At the HSE06 level, chalcopyrite copper gallium telluride (+1.5% uniaxial strain along [001]) (remark: without LO-TO splitting) shows a highest-frequency Γ mode without LO–TO splitting of 209 cm-1.
At the WC level, Hf2GaSb3 [P-4m2] (at 6 GPa) shows an average volume per atom of 20.6 A^3/atom.
At the AM05 level, Zn2HgMgS4 [P3m1] shows a CBM effective mass of 0.16 m_0.
According to PBEsol, rubidium tantalate (RbTaO3) [R-3] has a Debye characteristic temperature from elastic data of 300.6 K.